optB88-vdW run on Rb2LaOsO6 (Fm-3m), (110) surface, 12.1 Å film finished: density of electronic states g(E) within roughly 0.2 eV on either side of the Fermi level = 0.504 states/eV per atom
TASK run on WC-type HfS (P-6m2), (11-20) surface, 8.4 Å film finished: density of electronic states g(E) within roughly 0.2 eV on either side of the Fermi level = 0.414 states/eV per atom
GGA-PBEsol run on Ge₂Mn₃SiZr₃, (101̄0)-oriented slab, slab thickness of about 11 Å, indexed in the ordered cell, Ge atoms nearest the surface replaced with Sn finished: density of electronic states g(E) within roughly 0.2 eV on either side of the Fermi level = 0.898 states/eV per atom, spin polarization near the Fermi level = -28.13 %, max. atomic spin moment ms = 2.462 Bohr magnetons
vdW-DF3-opt2 run on intermetallic BaPdGa(110) surface (P2₁3), 9.6-Å-thick slab finished: density of electronic states g(E) within roughly 0.2 eV on either side of the Fermi level = 0.660 states/eV per atom
r²SCAN run on hafnium copper silicide HfCuSi₂, (100)-oriented slab, thickness: approx. 7 Å finished: density of electronic states g(E) within roughly 0.2 eV on either side of the Fermi level = 0.528 states/eV per atom
LDA run on intermetallic Mo₂Zn(101̄0) surface (P3̄m1), 15.3-Å-thick slab finished: density of electronic states g(E) within roughly 0.2 eV on either side of the Fermi level = 0.725 states/eV per atom
rMGGAC run on ruthenium platinum phosphide RuPtP (F4̄3m), (110) surface, 11.8-Å-thick slab (remark: doubtful) finished: density of electronic states g(E) within roughly 0.2 eV on either side of the Fermi level = 0.469 states/eV per atom
r²SCAN run on Ta2WCo9, (0001) film, about 12 Å thick ({111} on the underlying cubic axes) finished: density of electronic states g(E) within roughly 0.2 eV on either side of the Fermi level = 1.021 states/eV per atom